We ran r2SCAN on Y₆ScAlN₈ (space group C2/m) and found that its ΔE_f is -1.8 eV per atom.
We ran rSCAN on PbSn (space group R3̄m) (remark: doubtful: it includes the strain energy of another functional's geometry) and found that its ΔE_f is 0.1 eV per atom.